Calculated properties

Task: estimate the PET-OMat-S (machine-learned potential) result for Ti5MoC6 (C2/m).
Answer: mean atomic volume 10 Å³/atom

Q: What does TPSS give for Pb2BiTaO6 (Pmm2)?
A: The CBM effective mass is 0.55 mₑ.